Computed values

We ran mBJ on W2Se3Te (No. 156) (at 2 gigapascals) and found that its computed minimum direct band gap is 1.210 eV.